{"compound": "bare cubic TaN(100)", "system": "recoil ejection of N from the surface, velocity given to the outermost N atom at 25° from the outward normal, random unshadowed azimuth, N-Ta bonds to the surface: 5, 0.77 nm² cell, T = 0 K", "method": "r2SCAN molecular dynamics", "remark": "not checked against measurements; r2SCAN probably overstates the slab's magnetism", "estimated outward translational energy of the desorbed N atom after a recoil of 10.02 eV [eV]": 0.16, "estimated outward translational energy of the desorbed N atom after a recoil of 10.57 eV [eV]": 0.61, "estimated outward translational energy of the desorbed N atom after a recoil of 11.8 eV [eV]": 1.69}